Calculated properties

* SrCdO2 (space group R-3m): hybrid DFT (HSE06) (remark: or more) minimum vertical separation between the two lowest conduction bands near the CBM (HSE06) 3 eV
* InGaF6 (space group Pn-3), carriers: electrons: hybrid DFT (HSE06) minimum vertical separation between the two lowest conduction bands near the CBM (HSE06) 2.37 eV, min[E$_{CB2}$(k) − E$_{CB1}$(k)] for k near the CBM (HSE06, up to 5 eV) 2.37 eV
* F$_{6}$GaTl (space group No. 148): hybrid DFT (HSE06) (remark: or more) minimum vertical separation between the two lowest conduction bands near the CBM (HSE06) 3 eV, min[E$_{CB2}$(k) − E$_{CB1}$(k)] for k near the CBM (HSE06, up to 5 eV) 5.00 eV
* tetragonal InSe$_{2}$Tl, carriers: both: hybrid DFT (HSE06) minimum vertical separation between the two lowest conduction bands near the CBM (HSE06) 1.56 eV, min[E$_{CB2}$(k) − E$_{CB1}$(k)] for k near the CBM (HSE06, up to 5 eV) 1.56 eV, m$_{h}$* in the lightest direction (HSE06) 0.32 m_0, m$_{h}$* in the heaviest direction (HSE06) 1.62 m_0, m*$_{DOS}$,h (HSE06) 0.55 m_0, assured DOS mass m$_{d}$* for holes from HSE06 0.55 m_0
* F$_{6}$GeZn (space group No. 148): hybrid DFT (HSE06) (remark: or more) minimum vertical separation between the two lowest conduction bands near the CBM (HSE06) 3 eV, min[E$_{CB2}$(k) − E$_{CB1}$(k)] for k near the CBM (HSE06, up to 5 eV) 5.00 eV
* Sb$_{2}$SeSr$_{4}$ (space group No. 122), carriers: both: hybrid DFT (HSE06) minimum vertical separation between the two lowest conduction bands near the CBM (HSE06) 0.29 eV, min[E$_{CB2}$(k) − E$_{CB1}$(k)] for k near the CBM (HSE06, up to 5 eV) 0.29 eV, m$_{h}$* in the lightest direction (HSE06) 0.35 m_0, m$_{h}$* in the heaviest direction (HSE06) 0.73 m_0, m*$_{DOS}$,h (HSE06) 0.37 m_0, assured DOS mass m$_{d}$* for holes from HSE06 0.37 m_0
* tetragonal P$_{2}$Zn$_{3}$, carriers: both: hybrid DFT (HSE06) minimum vertical separation between the two lowest conduction bands near the CBM (HSE06) 0.03 eV, min[E$_{CB2}$(k) − E$_{CB1}$(k)] for k near the CBM (HSE06, up to 5 eV) 0.03 eV, m$_{h}$* in the lightest direction (HSE06) 0.46 m_0, m$_{h}$* in the heaviest direction (HSE06) 0.47 m_0, m*$_{DOS}$,h (HSE06) 1.07 m_0, assured DOS mass m$_{d}$* for holes from HSE06 1.07 m_0
* olivine GeInLiO$_{4}$, carriers: electrons: hybrid DFT (HSE06) minimum vertical separation between the two lowest conduction bands near the CBM (HSE06) 1.79 eV, min[E$_{CB2}$(k) − E$_{CB1}$(k)] for k near the CBM (HSE06, up to 5 eV) 1.79 eV